[BEEF-vdW] CuInO2 in R-3m, on the lattice of CuTlO2: lowest ω_opt(Γ) (< 0 if imaginary) = 110.0 cm⁻¹
[PBEsol] BaPbF2Br2 in P4mm: bulk modulus = 48 GPa
[r2SCAN] ZrRuAuZn in Pmmm: room-temperature resistivity = 22.8 μΩ·cm
[r2SCAN] ordered Ga0.5Al0.5N in Pmmn, at 2 GPa: d_max from Al to its first coordination shell = 2.059 Å, (V − V_0)/V_0 = -0.750 %
[HSE06] Y2ZrRh3 in P-3m1: electronic density of states near the Fermi level (within about 0.2 eV) = 0.540 states/eV per atom
[AM05] Sc3Zn2Ga in P-3m1: volume per atom = 18.1 A^3/atom
[HSE06] TaPdCu in P-6m2: volume per atom = 14.7 A^3/atom
[HSE06] NbCr3C4 in Pm-3m: magnetization M = 0.86 μB/atom